DFT results

Calculations on substitutional indium on the silicon site (10-fold site) in NiCoSi4 (space group #166) (site fraction 1/16) with PBEsol yield a mean density of states in a window of roughly ±0.4 eV centred on E_F of 0.247 states/eV per atom.
Calculations on Cu3AsSe4 (space group #42) with PW91 yield a mean density of states in a window of roughly ±0.4 eV centred on E_F of 0.380 states/eV per atom.
With r²SCAN, we obtain for a neutral oxygen interstitial defect in Pt6RhIr (space group #187) (simulation box of 24 atoms) (remark: doubtful: the cells may differ in a second way, such as a distortion that only some of them made, so their differences needn't come from the stated change) a mean density of states in a window of roughly ±0.4 eV centred on E_F of 0.967 states/eV per atom.
Calculations on substitutional arsenic on the selenium site (site 5 of 6) in WTaSSe3 (space group #6) (8.33% As-doped) with PBE+D3(BJ) yield a mean density of states in a window of roughly ±0.4 eV centred on E_F of 0.392 states/eV per atom.